- KTlSe (space group P2_1/m): r²SCAN+rVV10 bulk elastic modulus 18 GPa